Simulation summary

ωB97M(2)//PBE0-D3(BJ) run on gas-phase reaction MoHCl3 → MoCl2 + HCl (remark: not checked against measurements) finished: ΔH_rxn at 298 K = 194.7 kJ mol⁻¹
r²SCAN run on amorphous InGaZnO4 of low density (4.75 g/cm³), O atom (neighbours Zn at 1.92 Å (which has 4 O), In at 2.04 Å (4 O), In at 2.11 Å (5 O); 3.0 Å from the defect) at an O vacancy (charge 0; the missing O was bonded to 2 In and 1 Ga; nearest metals Ga at 1.6 Å, In at 1.8 Å, In at 2.4 Å, Ga at 3.4 Å and In at 3.6 Å) (remark: not checked against measurements; a learned potential made the glass; with the core hole its sign may differ) finished: initial-state O 1s core-level binding energy shift relative to the O average in the defect-free film = 0.13 eV, initial-state O 1s core-level binding energy shift relative to the same atom in the defect-free structure = 0.35 eV
r2SCAN-D4//ωB97X-D3(BJ) run on gas-phase oxidative-addition pathway from IrCl3 + HCl to IrHCl4 (remark: the same calculation in ωB97M-V missed its lab check on activation energies; strong spin-orbit coupling is left out) finished: ΔH‡(298 K) relative to separated reactants on the triplet surface = -40.3 kJ mol⁻¹
rev-vdW-DF2 run on RhCp(CO)2 adsorbed on Rh(111) precovered with 5.7 CO per nm², lateral cell area: 1.57 nm² finished: Bader charge on the adsorbate (net) = 0.29 e, adsorption-induced work function change = -0.98 eV, maximum harmonic vibrational wavenumber of the adsorbate = 3177 cm^-1
LDA run on rocksalt-structured AlN with 8.33% of its cation sites taken by Zn and 8.33% by Hf, fully relaxed, single Al40Zn4Hf4N48 SQS (remark: not checked against measurements) finished: unit-cell edge length a = 4.093 angstrom
r2SCAN+rVV10 run on a free-standing (101) film of 8 cation layers cut from polar orthorhombic (Pca21) ZrO2, polar axis c, with 1 × (F⁻ added on the positive face and H⁺ added on the negative face) per 37 Å² cell (remark: not checked against measurements) finished: cation interlayer relaxation Δd_1,2 vs. bulk (counted from the P+ surface) = -8.5 %, cation interlayer relaxation Δd_2,3 vs. bulk (counted from the P+ surface) = 0.5 %, cation interlayer relaxation Δd_3,4 vs. bulk (counted from the P+ surface) = 0.0 %, cation interlayer relaxation Δd_4,5 vs. bulk (counted from the P+ surface) = 0.5 %, cation interlayer relaxation Δd_5,6 vs. bulk (counted from the P+ surface) = -1.8 %, cation interlayer relaxation Δd_6,7 vs. bulk (counted from the P+ surface) = 5.1 %
RPBE//r2SCAN+rVV10 run on bulk ZrF4 (C2/c), etch reaction ZrF4(s) + 2 iPrOH(g) → ZrF2(OiPr)2(g) + 2 HF(g) (remark: only r2SCAN+rVV10 has a lab check's verdict) finished: energy of the overall reaction per atom removed = 1.32 eV
rev-vdW-DF2 run on one Sb atom on free-standing monolayer 1H-NbS2 with two S vacancies, one in each face and as close as they can be, where it lands, in a periodic sheet of 46 atoms finished: work function of the atom-bearing side = 5.98 eV
HSE run on alpha-quartz SiO2 (P3221), C on Si's site next to F on O's site, in its lowest form at each charge (remark: not checked against measurements) finished: change in defect formation energy at -1.5% volumetric strain under hydrostatic deformation, charge state +1, Fermi level at the VBM = -62 meV, change in defect formation energy at +1.5% volumetric strain under hydrostatic deformation, charge state +1, Fermi level at the VBM = 68 meV, formation energy at -2% (001) biaxial strain relative to the unstrained crystal, charge state +1, Fermi level at the valence band maximum = -177 meV, formation energy at +2% (001) biaxial strain relative to the unstrained crystal, charge state +1, Fermi level at the valence band maximum = 198 meV, strain-induced shift in formation energy for the lowest-energy defect orientation, uniaxial stress along [100], -1% strain, q = +1, EF = E_VBM = -85 meV, strain-induced shift in formation energy for the lowest-energy defect orientation, uniaxial stress along [100], +1% strain, q = +1, EF = E_VBM = 22 meV
B2GP-PLYP-D3(BJ)//ωB97X-D3(BJ) run on gaseous Al(acac)2, name: bis(acetylacetonato)aluminium (remark: not checked against measurements; spin-contaminated) finished: EA_v = 0.61 eV
HSE06 on r2SCAN geometries run on cubic GaAs (F-43m, #216), negative Frank partial dislocation, b = 1/3⟨111⟩, ξ = ⟨110⟩, SF plane (111), best core geometry from the search, dipole configuration under periodic boundary conditions, core spacing 18 Å (remark: not checked against measurements; a split core, whose energy depends on the cell) finished: total energy per unit length of dislocation line, E_core + Eel + ESF, As/Ga core average = 0.875 eV/Å
r²SCAN run on alpha-TeO2, Si_Te finished: Bader charge on Si for defect charge state q = 0 = 3.32 e, Bader charge on Si for defect charge state q = -2 = 3.29 e